Simulation summary

DFT-r2SCAN predicts that the (110) surface of Pt2Ni5Ga2 (C2/m) (6.8 Å film) has an avg. NN distance rNN of 2.416 Å, a slab thickness between the outermost nuclei of 6.037 Å and a minimum interatomic distance of 2.380 Å.
HISS gives rhombohedral Sc8C3O (R-3m, No. 166) a mean density of states in a window of roughly ±0.4 eV centred on EF of 0.444 states/eV per atom.